Calculated properties

formula	space group	functional	remark	result
tetragonal Mo3NbTa	No. 107	SevenNet-0 (machine-learned potential)	-	c44 38.31 GPa; Voigt-Reuss-Hill Poisson ratio ν_VRH 0.420; vL (polycrystal) 5.040 km/s; polycrystalline transverse sound velocity 1.867 km/s; θD^el 246.3 K
ZnHg4Se5	I-4	GGA-PBEsol	-	c44 24.68 GPa; Voigt-Reuss-Hill Poisson ratio ν_VRH 0.361; vL (polycrystal) 3.147 km/s; polycrystalline transverse sound velocity 1.469 km/s; θD^el 163.4 K
rhombohedral Br2Sr2Te	No. 166	MACE-MPA-0+D3(BJ) (machine-learned potential)	-	c44 5.07 GPa; Voigt-Reuss-Hill Poisson ratio ν_VRH 0.285
SrAuZn2Ga	I4mm	MACE-MPA-0 (machine-learned potential)	-	c44 25.56 GPa; Voigt-Reuss-Hill Poisson ratio ν_VRH 0.342; vL (polycrystal) 3.228 km/s; polycrystalline transverse sound velocity 1.580 km/s; θD^el 189.7 K
Ga4In2As5Sb	P3m1	PET-MAD-S 1.6 (machine-learned potential)	-	c44 25.67 GPa; Voigt-Reuss-Hill Poisson ratio ν_VRH 0.269; Vickers hardness (empirical model) 4.710 GPa; vL (polycrystal) 4.267 km/s; polycrystalline transverse sound velocity 2.399 km/s; θD^el 269.4 K
trigonal Al3As2Ga3Sb4	No. 156	GGA-PBEsol	-	c44 24.78 GPa; Voigt-Reuss-Hill Poisson ratio ν_VRH 0.272; Vickers hardness (empirical model) 4.536 GPa; vL (polycrystal) 4.488 km/s; polycrystalline transverse sound velocity 2.510 km/s; θD^el 277.6 K
tetragonal CdMg5O8Zn2	No. 123	MACE-MPA-0 (machine-learned potential)	-	c44 89.47 GPa; Voigt-Reuss-Hill Poisson ratio ν_VRH 0.272; vL (polycrystal) 7.170 km/s; polycrystalline transverse sound velocity 4.013 km/s; θD^el 608.3 K
rhombohedral ClF6Li	No. 148	PET-MAD-S 1.6 (machine-learned potential)	doubtful: it relaxed to a cell whose proportions differ from the given one's by over 8%	c44 6.57 GPa; Voigt-Reuss-Hill Poisson ratio ν_VRH 0.279; vL (polycrystal) 2.996 km/s; polycrystalline transverse sound velocity 1.659 km/s; θD^el 232.2 K
tetragonal Cd4Se5Zn	No. 119	PET-OMat-S+D3(BJ) (machine-learned potential)	-	c44 23.00 GPa; Voigt-Reuss-Hill Poisson ratio ν_VRH 0.360; vL (polycrystal) 3.651 km/s; polycrystalline transverse sound velocity 1.709 km/s; θD^el 190.0 K
Al4P3As	I-42m	GFN1-xTB (tight binding)	-	c44 47.88 GPa; Voigt-Reuss-Hill Poisson ratio ν_VRH 0.279; Vickers hardness (empirical model) 5.442 GPa; vL (polycrystal) 6.630 km/s; polycrystalline transverse sound velocity 3.673 km/s; θD^el 438.6 K
PtIr2Cu	P4/mmm	GGA-PBEsol	-	c44 165.9 GPa; unscreened plasma energy averaged over polarisation directions 7.031 eV; basal-plane Drude plasma energy ħω_p 7.388 eV; bare c-axis plasma frequency ωp,c 6.258 eV; (ρλ)_avg over directions 5.566 10⁻¹⁶ Ω m²; ρ0λ within the basal plane 5.128 10⁻¹⁶ Ω m²
TiNb2Ta2N5	P3m1	PET-OMAD-S (machine-learned potential)	-	c44 162.5 GPa; Voigt-Reuss-Hill Poisson ratio ν_VRH 0.240; vL (polycrystal) 7.142 km/s; polycrystalline transverse sound velocity 4.176 km/s; θD^el 630.9 K
cubic AlHfIrMg	No. 216	HSE	-	c44 118.8 GPa; Voigt-Reuss-Hill Poisson ratio ν_VRH 0.298; vL (polycrystal) 4.910 km/s; polycrystalline transverse sound velocity 2.633 km/s; θD^el 346.4 K
Cu2GaGe3	P-4m2	MACE-MPA-0 (machine-learned potential)	-	c44 6.36 GPa; Voigt-Reuss-Hill Poisson ratio ν_VRH 0.425; vL (polycrystal) 3.485 km/s; polycrystalline transverse sound velocity 1.258 km/s; θD^el 164.3 K
rhombohedral Cs3K3S2Se3Te	No. 146	GGA-PBEsol	-	c44 8.20 GPa; highest zone-center phonon frequency of the computed cell 369.6 cm⁻¹; Voigt-Reuss-Hill Poisson ratio ν_VRH 0.298; vL (polycrystal) 2.694 km/s; polycrystalline transverse sound velocity 1.446 km/s; θD^el 142.4 K
ZrNbGe2Sb2	P4mm	PET-MAD-S 1.6 (machine-learned potential)	-	c44 88.97 GPa; Voigt-Reuss-Hill Poisson ratio ν_VRH 0.180; vL (polycrystal) 5.084 km/s; polycrystalline transverse sound velocity 3.178 km/s; θD^el 382.5 K